Calculated properties

According to r2SCAN, Al4IrPd3 in P4/mmm, No. 123 has an elastic tensor component C11 of 277 GPa, an elastic tensor component C12 of 130 GPa, an elastic tensor component C13 of 171 GPa, an elastic tensor component C33 of 203 GPa, an elastic tensor component C44 of 104 GPa and an elastic tensor component C66 of 95.7 GPa.